With DFT (r2SCAN), we obtain for an O atom (bonded to 3 In and 1 Zn at 2.13 to 2.21 Å) in In-Zn-O in the amorphous phase (In:Zn at. ratio 1:2) (defect-free, quenched sample 1) (remark: such values missed their lab check; a learned potential made the glass) a ¹⁷O C_Q of 2.38 MHz and a ηQ of 0.09.
Calculations on an O atom (bonded to 3 In; 3.83 Å from the defect) at interstitial H (charge -1; as H on metal; nearest metals In at 1.9 Å, In at 2.0 Å, Ga at 3.2 Å, Ga at 3.3 Å and In at 3.3 Å) in amorphous In-Ga-Zn oxide (In:Ga:Zn = 2:1:1) with LAK on r2SCAN geometries (remark: such values missed their lab check; a learned potential made the glass; usually not the lowest form at this charge) yield a ¹⁷O C_Q of 2.96 MHz.
Calculations on an O atom (bonded to 2 Ga and 1 Zn; 3.83 Å from the defect) at interstitial H (charge +1; as a hydroxyl; nearest metals Ga at 2.4 Å, Ga at 2.5 Å, Zn at 2.9 Å, Zn at 3.1 Å and Ga at 3.2 Å) in reduced-density amorphous InGaZnO4 (ρ = 5.24 g cm⁻³) with LAK on r2SCAN geometries (remark: such values missed their lab check; a learned potential made the glass; the sign means little, as η is near 1) yield a ¹⁷O C_Q of 4.19 MHz.
Calculations on an O atom (bonded to 3 In and 1 Zn at 2.04 to 2.27 Å) in amorphous InGaZnO_x (In/Ga/Zn molar ratio 3/1/2) (defect-free, quenched sample 3) with HSE06 on r2SCAN geometries (remark: such values missed their lab check; a learned potential made the glass) yield a ¹⁷O C_Q of 2.37 MHz.
Calculations on an O atom (bonded to 2 In and 2 Zn; 3.07 Å from the defect) at interstitial H (charge -1; as H on metal; nearest metals In at 1.8 Å, In at 2.2 Å, Zn at 2.4 Å, In at 2.5 Å and In at 3.1 Å) in amorphous InGaZnO_x (In/Ga/Zn molar ratio 4/2/3) with DFT (r2SCAN) (remark: such values missed their lab check; a learned potential made the glass; usually not the lowest form at this charge) yield a ¹⁷O C_Q of 3.08 MHz and a ηQ of 0.76.
Calculations on an O atom (bonded to 4 In; 2.99 Å from the defect) at an O vacancy (charge 0; the missing O was bonded to 3 In; nearest metals In at 1.7 Å, In at 2.0 Å, In at 2.1 Å, In at 3.7 Å and In at 3.7 Å) in In-Ga-O in the amorphous phase (In:Ga at. ratio 3:1) with DFT (r2SCAN) (remark: such values missed their lab check; a learned potential made the glass; the structure isn't a minimum in HSE06; it may ionize in a larger cell) yield a ¹⁷O C_Q of 3.12 MHz and a ηQ of 0.39.
Calculations on an O atom (bonded to 3 In and 1 Zn; 2.82 Å from the defect) at an O vacancy holding two H (charge 0; as two H on metals; the missing O was bonded to 2 In, 1 Ga and 1 Zn; nearest metals Ga at 2.0 Å, In at 2.4 Å, Zn at 2.4 Å, In at 2.5 Å and In at 3.2 Å) in amorphous InGaZnO_x (In/Ga/Zn molar ratio 4/1/1) with HSE06 on r2SCAN geometries (remark: such values missed their lab check; a learned potential made the glass) yield a ¹⁷O C_Q of 2.35 MHz.
With LAK on r2SCAN geometries, we obtain for an O atom (bonded to 2 In and 1 Ga; to 3 In and 1 Ga without the defect; 2.14 Å from the defect) at an O vacancy (charge +2; the missing O was bonded to 1 Ga and 3 Zn; nearest metals Ga at 2.1 Å, Zn at 2.2 Å, Zn at 2.3 Å, Zn at 2.7 Å and Zn at 3.2 Å) in amorphous InGaZnO_x (In/Ga/Zn molar ratio 2/1/2) (remark: such values missed their lab check; a learned potential made the glass; includes a lasting rearrangement of the glass; the sign means little, as η is near 1) a ¹⁷O C_Q of -4.28 MHz.
Calculations on an O atom (bonded to 2 Ga and 2 Zn; 3.55 Å from the defect) at an O vacancy holding one H (charge +1; as H on metal; the missing O was bonded to 1 Ga and 3 Zn; nearest metals Ga at 1.8 Å, Zn at 1.9 Å, Zn at 2.4 Å, Zn at 3.0 Å and Zn at 3.2 Å) in amorphous Ga-Zn oxide (Ga:Zn = 1:2) with DFT (r2SCAN) (remark: such values missed their lab check; a learned potential made the glass) yield a ¹⁷O C_Q of 3.67 MHz and a ηQ of 0.36.
With DFT (r2SCAN), we obtain for an O atom (bonded to 2 In and 2 Zn at 1.96 to 2.15 Å) in amorphous InGaZnO_x (In/Ga/Zn molar ratio 1/1/2) (defect-free, quenched sample 6) (remark: such values missed their lab check; a learned potential made the glass) a ¹⁷O C_Q of -1.41 MHz and a ηQ of 0.89.
With LAK on r2SCAN geometries, we obtain for an O atom (bonded to 1 Ga and 3 Zn; 3.70 Å from the defect) at interstitial H (charge -1; as a hydroxyl; nearest metals Ga at 2.4 Å, Zn at 2.5 Å, Zn at 2.6 Å, Ga at 2.8 Å and Ga at 3.0 Å) in amorphous In-Ga-Zn oxide (In:Ga:Zn = 1:1:4) (remark: such values missed their lab check; a learned potential made the glass; it may ionize in a larger cell; metals trap two of the electrons, and in HSE06 such forms are almost never as stable as charge +1) a ¹⁷O C_Q of -2.78 MHz.
With HSE06 on r2SCAN geometries, we obtain for an O atom (bonded to 3 In and 1 Zn; 3.33 Å from the defect) at an O vacancy holding two H (charge 0; as two H on metals; the missing O was bonded to 2 In and 2 Zn; nearest metals In at 2.1 Å, Zn at 2.2 Å, Zn at 2.3 Å, In at 2.3 Å and Zn at 3.3 Å) in amorphous In-Zn oxide (In:Zn = 2:1) (remark: such values missed their lab check; a learned potential made the glass) a ¹⁷O C_Q of 0.69 MHz.